Computed values

formula & method & remark & result \\
\hline
RuOCp adsorbed on Ru(0001) & r²SCAN+rVV10//rev-vdW-DF2 & the same calculation in rev-vdW-DF2 missed its lab check & ΔE$_{form}$ (ref. Ru(s), CH$_4$(g), H$_2$O(g), H$_2$(g)) 5.44 eV \\
Mo(CH3) adsorbed on Mo(110) & optB88-vdW//rev-vdW-DF2 & the same calculation in rev-vdW-DF2 missed its lab check & formation energy (reference species: Mo(s), CH$_4$(g), H$_2$(g)) 1.29 eV \\